Simulation summary

Formula	Case	Theory	Remark	Vibrational frequency of P in the fixed host (lower of two modes across the path) [cm⁻¹]	Vibrational frequency of P in the fixed host (higher of two modes across the path) [cm⁻¹]
TS for P penetration into the Si/Ti-terminated Ti5Si3(0001) surface	P at 2.1 at./nm², between its strongest binding sites 0 to 2.15 Å and 2.15 to 4.3 Å under the surface	rev-vdW-DF2	-	358	363
TS for P penetration into the Co/Si-terminated CoSi2(110) surface	P coverage 1.2 × 10¹⁴ cm⁻², lowest-energy adsorption site ↔ lowest-energy subsurface site no deeper than 2.15 Å	rev-vdW-DF2	the saddle leads to a state with a displaced host atom	308	351